First-principles data

When the reaction OH* + Hhfac → hfac* + H2O (Hhfac = hexafluoroacetylacetone (enol)) on amorphous SiO<sub>2</sub> with 4.1 OH/nm² (in-plane cell area 1.45 nm²) is calculated with ωB97M-V//r2SCAN+rVV10 (remark: r2SCAN+rVV10 missed its lab check on barriers; one patch of a glass that a learned potential made; the slab has a lower form), the activation barrier (from the adsorbed state) is 1.27 eV and the transition-state energy (relative to the separated reactants) is 0.36 eV. When an O atom (bonded to 2 In, 1 Ga and 1 Zn at 1.87 to 2.43 Å) in amorphous InGaZnO4 of low density (5.53 g/cm³) (defect-free, quenched sample 4) is calculated with r²SCAN (remark: such values missed their lab check; a learned potential made the glass), the quadrupole coupling C_Q of ¹⁷O is -2.72 MHz and the field-gradient asymmetry η is 0.81.